Simulation summary

WTe2 [P-6m2], sheet, 3 layers; rVV10; energy of cleavage: 0.45 J m⁻²
HfCu2Se3 [No. 11], two-dimensional crystal, 2 layers thick; r2SCAN+D3(BJ); energy of cleavage: 0.42 J m⁻²
MoTaSe3Te [No. 8], two-dimensional crystal, 2 layers thick; r2SCAN+rVV10; energy of cleavage: 0.36 J m⁻²
Ag2HfCl6 [P-31m], sheet, 1 layer; HSE06+D3; energy of cleavage: 0.14 J m⁻²